Calculated properties

We ran r²SCAN ΔSCF on r²SCAN+rVV10 geometries on an O atom (bonded to Mo) of intact adsorbed MoO2Cl2 on hydroxylated wurtzite ZnO(0001), with 5.6 bridging OH per nm² (coverage 0.92 per nm²) (remark: its lab check passed, but had no case like this; the slab has an unscreened polarization field; partly dissociated, with a bond stretched by over 18%; a bond of the surface opens; less sure, as electrons probably drifted into a level that the hole pulls down) and found that its O 1s final-state shift vs. the substrate line is -0.06 eV.